Simulation summary

1. Ir2Si [#225]: HSE06 volume 15 Å³ per atom
2. tetragonal perovskite lead titanate, biaxially strained by +1% in the (110) plane: evGW0@r2SCAN calculated smallest direct gap 4.356 eV
3. Cd4MgSe2Te3 [#160], under 2 GPa pressure: HSE06 volume 31 Å³ per atom
4. MgTe [Fm-3m], +0.5% biaxial strain in the (001) plane: r²SCAN energy relative to the unstrained cell 0.428 meV/atom, mean in-plane stress, positive in tension 0.519 GPa
5. MoTiGe4 [#65]: r²SCAN volume 15 Å³ per atom
6. InCuPd2 [#123]: PBEsol elastic Debye temperature 329.8 K
7. BaSr2NiO4 [C2/c], at 7.5 GPa: revM11 largest spin moment on one atom 1.516 μB
8. NaICl2 [#15], biaxially strained by +1% in the (001) plane: PBEsol volume 30 Å³ per atom